DFT results

crystal & symmetry & theory & elastic shear modulus [GPa] & Young modulus [GPa] \\
\hline
Cu16Hg7RuSi8Te24S8 & #8 & r2SCAN+rVV10 & 25 & 65 \\
Lu2GeO5 & #15 & r2SCAN meta-GGA & 55 & 136 \\
Hf4Mn2In5 & #10 & r2SCAN meta-GGA & 55 & 138 \\
LuYO2F2 & R3m & r2SCAN meta-GGA & 71 & 184 \\
Ra2Pb(AsO4)2 & #166 & r2SCAN meta-GGA & 32 & 85 \\
BaCu2Ga3 & #63 & r2SCAN meta-GGA & 48 & 120 \\
half-Heusler TiIrSn & - & r2SCAN+rVV10 & 43 & 118 \\
orthorhombic TmMnO3 & - & r2SCAN+U & 80 & 209 \\
ordered CdTe0.2S0.8 & #82 & r2SCAN meta-GGA & 16 & 45 \\
Al4Sb3N & #215 & r2SCAN meta-GGA & 23 & 63 \\
ScTi & #57 & r2SCAN+rVV10 & 42 & 105 \\
Nd3MgIn2 & #164 & r2SCAN meta-GGA & 25 & 65 \\
SnV4O12 & #5 & r2SCAN meta-GGA & 23 & 59 \\
Zr12Sn3RuO32 & #160 & r2SCAN meta-GGA & 49 & 136 \\
Pr6SiN4 & Cmcm & r2SCAN meta-GGA & 59 & 148 \\
Sc2GeTe4 & #12 & DFT (PBEsol) & 23 & 57 \\
B2 LiAg & - & r2SCAN meta-GGA & 13 & 34 \\
Zr4CoCu & #124 & r2SCAN meta-GGA & 17 & 48 \\
Sc5O7 & #12 & r2SCAN+rVV10 & 98 & 251 \\
BaZnGeSe4 & #40 & r2SCAN meta-GGA & 16 & 40 \\
ZnGaPS & #160 & r2SCAN meta-GGA & 47 & 118 \\
GaSb2Te & #123 & r2SCAN+rVV10 & 27 & 69 \\
La2(SeO3)3 & #62 & r2SCAN meta-GGA & 27 & 70 \\
sarcopside Fe3(PO4)2 & - & r2SCAN+U & 43 & 113 \\